Simulation summary

formula & symmetry & case & functional & remark & top optical phonon [cm-1] \\
\hline
Mg3 S2 Se1 & Immm, No. 71 & - & PBEsol+D3(BJ) & without LO-TO splitting & 300 \\
SrLaPSe & R3m & - & r²SCAN & without LO-TO splitting & 245 \\
1T-SiTe2 & - & +2.4% equibiaxial strain in (0001), other strain components zero & LDA & without LO-TO splitting & 309 \\
Ir1 Nb1 Pb1 & F-43m, No. 216 & - & GGA-PBEsol & without LO-TO splitting & 182 \\
CdHgS2 & R3m & at 1.5 GPa & GGA-PBEsol & without LO-TO splitting & 302 \\
Br5 Fr1 Na4 & Immm, No. 71 & - & GGA-PBEsol & without LO-TO splitting & 182 \\
C11b Ti2Pd & - & +1.5% equibiaxial strain in (110), other strain components zero & r²SCAN & without LO-TO splitting & 306 \\
ZnP2 & P63/mmc & on the lattice of HgP2 & MACE-MPA-0 (machine-learned potential) & doubtful: it relaxed to a cell whose proportions differ from the given one's by over 8%; without LO-TO splitting & 406 \\